{"compound": "SiO2 on Si(001) (model 3)", "system": "Si atom (bonded to 1 F at 1.61 Å and 3 Si at 2.33 to 2.35 Å; bonded to the added F; 1.0 Å into the Si from the interface) at a Si dangling bond (backed by three Si, a model of the Pb1 centre) with added F (charge 0; 0.2 Å into the Si from the interface) in a stack", "method": "r²SCAN ΔSCF on HSE06 geometries", "remark": "atoms' shifts narrowly missed their lab check; one small model of the interface; the frozen core made Si's shifts 12% too large in test molecules", "core-level Si 2p binding-energy shift (relative to the same atom without the defect) [eV]": 1.08}